DFT results

| compound | symmetry | method | remark | result | experiment |
|---|---|---|---|---|---|
| manganese metagermanate ilmenite | - | r2SCAN+U | - | pressure coefficient of the band gap dE_g/dP 18.6 meV/GPa; theoretical change in band gap per unit volumetric strain -3.37 eV; theoretical direct band gap deformation potential ∂E<sub>g</sub>,dir/∂ln V -3.38 eV; d ln M/d ln V 0.10; modulus of hydrostatic compression 181 GPa | - |
| euclase (BeAlSiO<sub>4</sub>(OH)) | - | r²SCAN | - | pressure coefficient of the band gap dE_g/dP 46.2 meV/GPa; theoretical change in band gap per unit volumetric strain -7.22 eV; theoretical direct band gap deformation potential ∂E<sub>g</sub>,dir/∂ln V -7.28 eV; modulus of hydrostatic compression 156 GPa | bulk modulus 159 GPa (euclase, single crystal, isothermal, pressure derivative assumed 4, static compression) |
| triclinic Pr<sub>6</sub>CoBr<sub>10</sub> | P-1 | r2SCAN+rVV10 | 4f levels left out; 4f moments left out | pressure coefficient of the band gap dE_g/dP -41.6 meV/GPa; theoretical change in band gap per unit volumetric strain 0.75 eV; theoretical direct band gap deformation potential ∂E<sub>g</sub>,dir/∂ln V 0.52 eV; d ln M/d ln V 0.68; modulus of hydrostatic compression 17.9 GPa | - |
| monoclinic TiV<sub>2</sub>O<sub>6</sub> | C2/m | r2SCAN+U | - | pressure coefficient of the band gap dE_g/dP 2.6 meV/GPa; theoretical change in band gap per unit volumetric strain -0.32 eV; theoretical direct band gap deformation potential ∂E<sub>g</sub>,dir/∂ln V 0.11 eV; d ln M/d ln V 0.25; modulus of hydrostatic compression 122 GPa | - |